formula & system & functional & remark & result \\
\hline
Cu on Hf's site in free-standing monolayer 1T-HfS2 & - & r2SCAN+rVV10 & such values missed their lab check & (−1/−2) level relative to the valence band maximum 1.27 eV; (−1/−2) level's depth below the conduction band minimum 0.36 eV; Fermi-level position of the -1/-2 charge-state transition, with the vacuum level as zero -5.44 eV \\
baddeleyite-type hafnium oxide & N_i center, net magnetization 0 μB (q = +1), 1 μB (q = 0), metastable geometry for q = +1 & DFT (r2SCAN) & this method missed its lab check & (+1/0) level relative to the valence band maximum 1.53 eV; donor ionization energy (+1/0) 3.06 eV \\
w-aluminum nitride & Pt_Al center & G0W0@r2SCAN + r2SCAN relaxation energies & spin-orbit coupling matters here, and is left out; less sure for a partly filled d or f shell; an unsure finite-size correction; the host's gap may be too narrow; not converged with the cell's size; not checked against measurements & (−2/−3) level relative to the valence band maximum 4.63 eV \\
Pb on S's site in free-standing monolayer 2H-WS2 & - & r2SCAN+rVV10 + SOC & such values missed their lab check & (+2/+1) level relative to the valence band maximum -0.93 eV; (+2/+1) level's depth below the conduction band minimum 2.64 eV; Fermi-level position of the +2/+1 charge-state transition, with the vacuum level as zero -6.65 eV; (+1/0) level relative to the valence band maximum 0.08 eV; donor ionization energy (+1/0) 1.63 eV; Fermi-level position of the +1/0 charge-state transition, with the vacuum level as zero -5.64 eV \\
added Mo atom in hydrogenated amorphous silicon carbide with 42% H (SiC:H) & ground-state site in each structural model, averaged over models & r2SCAN+rVV10 on r2SCAN geometries & not checked against measurements; the glass is a bond-switching model & (+1/0) level relative to the valence band maximum 0.78 eV \\
C_S in free-standing puckered monolayer SnS & - & dielectric-dependent range-separated hybrid r2SCAN & an unsure charge correction; such values missed their lab check & (+2/+1) level relative to the valence band maximum 0.62 eV; (+2/+1) level's depth below the conduction band minimum 2.47 eV; Fermi-level position of the +2/+1 charge-state transition, with the vacuum level as zero -5.06 eV; (−1/−2) level relative to the valence band maximum 1.95 eV; (−1/−2) level's depth below the conduction band minimum 1.13 eV; Fermi-level position of the -1/-2 charge-state transition, with the vacuum level as zero -3.72 eV \\
zinc blende gallium antimonide & Ta_i center & DD-RSH-CAM & an unsure finite-size correction; a lower state may be missing; spin-orbit coupling matters here, and is left out; less sure for a partly filled d or f shell; this method missed its lab check & (+2/+1) level relative to the valence band maximum 0.46 eV; (+2/+1) level's depth below the conduction band minimum 0.55 eV \\
V_Se in free-standing monolayer 1T-ZrSe2 & - & r2SCAN+rVV10 & a shallow level, mostly set by the cell's size; depends on the cell's size; such values missed their lab check & (+2/+1) level relative to the valence band maximum 0.44 eV; (+2/+1) level's depth below the conduction band minimum 0.40 eV; Fermi-level position of the +2/+1 charge-state transition, with the vacuum level as zero -5.55 eV; (+1/0) level relative to the valence band maximum 0.69 eV; donor ionization energy (+1/0) 0.15 eV; Fermi-level position of the +1/0 charge-state transition, with the vacuum level as zero -5.30 eV \\
N on O's site in amorphous Ga2O3 & at an O site originally bonded to Ga at 1.83 Å, Ga at 1.90 Å, Ga at 1.93 Å & DFT (r2SCAN) & a learned potential made the glass; not checked against measurements, and a related check on crystals missed; one site in one model & (+1/−1) level relative to the valence band maximum 0.96 eV \\
tetragonal lead titanate & Co_Ti center & hybrid DFT (HSE06) & less sure for a partly filled d or f shell; the host's gap is unsure; this method missed its lab check & (−1/−2) level relative to the valence band maximum 1.35 eV; (−1/−2) level's depth below the conduction band minimum 1.80 eV \\
Nb_W defect in a free-standing 2H-WSe2 monolayer & - & rev-vdW-DF2 & depends on the cell's size; a carrier spreads over the cell; such values missed their lab check & acceptor ionization energy (0/−1) 0.43 eV; (0/−1) level's depth below the conduction band minimum 1.17 eV; Fermi-level position of the 0/-1 charge-state transition, with the vacuum level as zero -4.88 eV \\
an extra Ru atom in amorphous Si2N2O & mean over cells' lowest sites & HSE06 on r2SCAN geometries & not checked against measurements; a learned potential made the glass; the guest binds to a flaw of the glass in some cells & (+2/+1) level relative to the valence band maximum 0.98 eV; (+1/0) level relative to the valence band maximum 1.52 eV; acceptor ionization energy (0/−1) 2.48 eV \\